LAK on r2SCAN geometries gives a Ga atom (bonded to 4 O; 3.15 Å from the defect) at an O vacancy (charge +2; the missing O was bonded to 1 Ga and 2 Zn; nearest metals Zn at 2.2 Å, Ga at 2.5 Å, Zn at 2.8 Å, Ga at 3.1 Å and Ga at 3.5 Å) in InGaZnO4 in the amorphous state (remark: such values missed their lab check; a learned potential made the glass) a ⁷¹Ga quadrupole coupling C_Q (eQV_zz/h) of -28.3 MHz.

RPBE//r2SCAN+rVV10 predicts that HBr-adsorbed α-quartz SiO2(0001) (3.5 molecules/nm², initially bare with Si–O–Si termination) (1.44 nm² cell) (remark: a rebuilt layer, which a real surface needn't reach) has a vacuum-level shift ΔE_vac from the unmodified surface, with the slab-interior potential as reference of -0.54 eV.